When orthorhombic BiTaO4 is calculated with DD-r2SCANH with spin-orbit coupling, the smallest vertical gap relative to the band gap E_g, both from DD-r2SCANH is 0.00 eV.
When RbLiWO4 (space group Cc) is calculated with DD-r2SCANH with spin-orbit coupling, the smallest vertical gap relative to the band gap E_g, both from DD-r2SCANH is 0.00 eV.
We ran DD-r2SCANH with spin-orbit coupling on double perovskite Cs2AgInF6 and found that its smallest vertical gap relative to the band gap E_g, both from DD-r2SCANH is 0.00 eV.
We ran DD-r2SCANH on (CNCl)4(CCl4) (space group P-4) and found that its smallest vertical gap relative to the band gap E_g, both from DD-r2SCANH is 0.00 eV.
We ran DD-r2SCANH with spin-orbit coupling on NaCu3TiS4 (space group P-43m) and found that its smallest vertical gap relative to the band gap E_g, both from DD-r2SCANH is 0.44 eV.
We ran DD-r2SCANH on CaBeO2 (space group Pna21) and found that its smallest vertical gap relative to the band gap E_g, both from DD-r2SCANH is 0.00 eV.
When Ag2PdCl4 (space group C2/m) is calculated with DD-r2SCANH with spin-orbit coupling, the smallest vertical gap relative to the band gap E_g, both from DD-r2SCANH is 0.47 eV.
We ran DD-r2SCANH with spin-orbit coupling on γ-Ge3N4 and found that its smallest vertical gap relative to the band gap E_g, both from DD-r2SCANH is 0.05 eV.
We ran DD-r2SCANH with spin-orbit coupling on Na2ZnTiO4 (space group C2221) and found that its smallest vertical gap relative to the band gap E_g, both from DD-r2SCANH is 0.15 eV.
We ran DD-r2SCANH with spin-orbit coupling on Cu6TaVS8 (space group F-43m) and found that its smallest vertical gap relative to the band gap E_g, both from DD-r2SCANH is 0.20 eV.
We ran DD-r2SCANH with spin-orbit coupling on Rb2NaGaAs2 (space group Pccm) and found that its smallest vertical gap relative to the band gap E_g, both from DD-r2SCANH is 0.09 eV.
We ran DD-r2SCANH on BeV2SiO8 (space group P-4) and found that its smallest vertical gap relative to the band gap E_g, both from DD-r2SCANH is 0.00 eV.